Compound & System & Functional & Remark & Segregation energy from the sixth atomic layer to the third atomic layer (negative if favourable) [eV] & Segregation energy from the sixth atomic layer to the fourth atomic layer (negative if favourable) [eV] \\
\hline
Ge(110) surface with H termination & neutral Se atom on Ge's site, 1.36 nm² cell & HSE06-D3(BJ)//r²SCAN+rVV10 & r2SCAN+rVV10 missed its lab check & 0.04 & 0.00 \\